First-principles data

- α-cristobalite SiO2(101) with a single-silanol density of 4.9 nm⁻², reaction Ga-O-H* + SiMe3(NMe2) → Ga-O-SiMe3* + HNMe2 (next cycle's ligand exchange; following O-H* + GaMe3 → O-GaMe2* + CH4 and then O-GaMe2* + H2O → O-GaMe(OH)* + CH4 and then O-GaMe(OH)* + H2O → O-Ga(OH)2* + CH4; the grafted Ga is bonded to one O and one OH of the surface), cell area 1.63 nm²: transition-state theory on RPBE//r2SCAN+rVV10 (remark: r2SCAN+rVV10 missed its lab check on barriers; a higher saddle may lie on the way; the barrier may be largely the molecule's release from another site; the starting surface has a lower form) log10 of the rate constant of crossing the barrier in s⁻¹ (from the adsorbed state, 100 °C) -5.1, log10 of the rate constant of crossing the barrier in s⁻¹ (from the adsorbed state, 200 °C) -1.5, log10 of the rate constant of crossing the barrier in s⁻¹ (from the adsorbed state, 300 °C) 0.8, log10 of the rate constant of crossing the barrier in s⁻¹ (from the adsorbed state, 400 °C) 2.4